Calculated properties

We ran PBE+D3(BJ) on Sb substituting for Mo in TaMoS2Se2 (P-6m2) (under -3% of biaxial strain in the (0001) plane (on the ordered crystal's own axes), 1 in 4) and found that its substitution energy is 5.31 eV.
We ran PBEsol on tetragonal InTlAg₂I₄ (I422, no. 97) and found that its formation energy from the elements is -0.50 eV/atom.